Computed values

| crystal | space group | system | theory | result |
|---|---|---|---|---|
| GaEu | C2/m | - | PBE | maximum local moment m_max 6.80 Bohr magnetons; saturation magnetic polarisation J_s 0.00 T; absolute spin polarisation at the Fermi level 0.0 %; E(lowest non-FM order) − E(FM) -6 meV per magnetic atom |
| MgSrGe | P4/nmm | - | PBE | cell volume per atom 26.6 A^3/atom |
| TbOsSi2 | Cmcm | no spin | PBE | cell volume per atom 18.0 A^3/atom |
| CrKF3 | P4/mmm | - | r²SCAN+U | calculated minimum vertical gap between the valence and conduction bands 1.76 eV |